DFT results

| Compound | System | Functional | Remark | Result |
|---|---|---|---|---|
| amorphous In-Ga-Zn-O (In:Ga:Zn = 4:2:3) | O atom (bonded to 1 Ga and 2 Zn; to 1 In, 1 Ga and 1 Zn without the defect; 2.73 Å from the defect) at an O vacancy (charge +2; the missing O was bonded to 2 In, 1 Ga and 1 Zn; nearest metals Zn at 2.0 Å, In at 2.2 Å, Ga at 2.3 Å, In at 2.6 Å and Zn at 3.1 Å) | LAK on r²SCAN geometries | such values missed their lab check; a learned potential made the glass | C_Q (e²qQ/h) of ¹⁷O 4.33 MHz |
| amorphous InGaZnO4 of low density (4.75 g/cm³) | O atom (bonded to 1 In and 2 Zn at 1.89 to 2.03 Å), defect-free, quenched sample 7 | r2SCAN | such values missed their lab check; a learned potential made the glass | C_Q (e²qQ/h) of ¹⁷O 5.52 MHz; asymmetry parameter of the nuclear quadrupole interaction 0.41 |